First-principles data

* amorphous InGaZnO4 of low density (5.24 g/cm³), Ga atom (bonded to 4 O; 3.77 Å from the defect) at an O vacancy holding one H (charge -1; as H on metal; the missing O was bonded to 1 In, 1 Ga and 1 Zn; nearest metals Zn at 1.6 Å, Ga at 2.1 Å, In at 2.7 Å, In at 3.6 Å and In at 3.7 Å): LAK on r2SCAN geometries (remark: such values missed their lab check; a learned potential made the glass; metals trap two of the electrons, and in HSE06 such forms are almost never as stable as charge +1; includes a lasting rearrangement of the glass) ⁷¹Ga quadrupolar coupling constant C_Q -14.8 MHz